Relaxed structures from a DFT study of the gas-phase protolysis W(CH3O)2Br3 + CH3OH → W(CH3O)3Br2 + HBr

They can include metastable forms and fragments. Learned potentials proposed many of the starting structures.

A free molecule (3 Br, 2 C, 6 H, 2 O and 1 W atoms, doublet), relaxed in ωB97X-D3(BJ):
14
pbc="F F F"
W 0.035 -0.235 0.842
Br 1.467 -1.332 2.417
Br -1.786 0.209 2.456
Br 1.654 -0.51 -1.068
C -1.291 -2.237 -1.146
H -2.251 -1.866 -1.535
H -1.384 -3.299 -0.877
H -0.494 -2.1 -1.894
O -0.956 -1.515 0.02
C 1.027 2.631 0.12
H 1.704 3.164 0.803
H 1.579 2.272 -0.762
H 0.206 3.297 -0.184
O 0.49 1.522 0.809

A free molecule (2 Br, 3 C, 9 H, 3 O and 1 W atoms, doublet), relaxed in ωB97X-D3(BJ):
18
pbc="F F F"
W 0.509 0.501 0.013
Br -1.041 -1.512 -0.014
Br 2.251 2.268 0.057
C 0.807 -0.87 2.8
H 0.122 -1.691 2.534
H 1.829 -1.259 2.923
H 0.481 -0.393 3.736
O 0.791 0.097 1.774
C -2.31 1.532 -0.167
H -2.765 2.532 -0.219
H -2.678 1.002 0.724
H -2.582 0.953 -1.062
O -0.899 1.715 -0.097
C 1.103 -1.025 -2.644
H 0.396 -1.835 -2.403
H 0.874 -0.605 -3.635
H 2.133 -1.411 -2.638
O 0.979 -0.001 -1.682

The reactants' complex (3 Br, 3 C, 10 H, 3 O and 1 W atoms, doublet), relaxed in ωB97X-D3(BJ):
20
pbc="F F F"
W -0.044 -0.365 0.562
Br 1.395 -1.309 2.31
Br -1.984 0.091 2.025
Br 1.649 -0.616 -1.36
C -0.195 -3.35 -0.252
H -1.096 -3.956 -0.429
H 0.389 -3.773 0.582
H 0.429 -3.314 -1.159
O -0.58 -2.044 0.092
C 1.967 1.954 0.954
H 1.77 3.019 1.148
H 2.522 1.513 1.797
H 2.553 1.834 0.028
O 0.744 1.274 0.817
C -1.825 1.791 -1.056
H -2.555 1.742 -0.241
H -1.082 2.575 -0.845
H -2.33 1.977 -2.014
O -1.181 0.501 -1.11
H -0.548 0.456 -1.849
